[MACE-MPA-0 (machine-learned potential)] Bi3 Ge2 O10 Sb1 (P1): formation energy per atom = -1.60 eV per atom
[LDA] Li2PbF6 (P-31m) (remark: without LO-TO splitting): highest optical phonon frequency at Γ = 526 cm^-1
[r2SCAN] HgInBr (F-43m): lowest zone-centre optic mode frequency (negative when imaginary) = 46.19 cm^-1
[r2SCAN] O6 Sn1 Sr1 Te1 (P312): formation energy per atom = -1.96 eV per atom
[PET-OMAD-S (machine-learned potential)] Pt-Ag compound PtAg₃ (Pm-3m): highest phonon frequency at q = 0 for the cell used in the calculation = 192.8 cm^-1
[PBEsol] NbPdGe (P-6m2): formation energy per atom = -0.46 eV per atom
[HSE06] barium manganese lead germanide (Ba₂Mn₄Pb₃Ge) (Amm2) (remark: not the ground state): theoretical Eg = 0.00 eV
[r2SCAN] La-Ir-Zn compound LaIrZn (P-6m2), under uniaxial strain of +2.4% in the [1-100] direction, other dimensions fixed (remark: without LO-TO splitting): highest optical phonon frequency at Γ = 205 cm^-1
[r2SCAN] Y2TeS (R-3m): 300 K lattice-scattering resistivity in the basal plane = 46.94 μΩ·cm, c-axis electron-phonon resistivity at room temperature = 196.4 μΩ·cm, electron-phonon interaction constant lambda = 0.278, electronic mean free path ℓ at room temperature = 9.055 nm
[r²SCAN+D3(BJ)] Br1 Cd1 H1 O1 (P6₃mc) (remark: without LO-TO splitting): highest optical phonon frequency at Γ = 3708 cm^-1
[PBEsol] D022 NbPd3 (I4/mmm), +5.4% shear strain between [110] and [001]: DOS near EF (about ±0.2 eV) = 0.463 states/eV per atom, average Fermi velocity = 4.580 10⁵ m/s, energy difference ΔE with respect to the unstrained lattice = 16.73 meV atom⁻¹, shear stress σs = 6.643 GPa
[rVV10] PtSnTe3S (P3m1): volume = 27.1 Å³/atom
[PET-OMat-S (machine-learned potential)] Sc-Ag compound ScAg₅ (P4/mmm): c11 = 86.27 GPa, c12 = 89.38 GPa, c13 = 77.28 GPa, c33 = 103.3 GPa, c44 = 40.87 GPa
[LDA] barium nickel oxide (BaNiO₂) (Cmcm), shear strain of +3.6% between the [001] and [010] directions: energy difference ΔE with respect to the unstrained lattice = 1.337 meV atom⁻¹, shear stress σs = 0.810 GPa
[PET-MAD-S 1.6 (machine-learned potential)] radium strontium selenide (RaSr₂Se₃) (P-3m1): bulk modulus = 40 GPa
[PET-OMat-S (machine-learned potential)] LaZr3 (P4/mmm): formation energy per atom = 0.12 eV per atom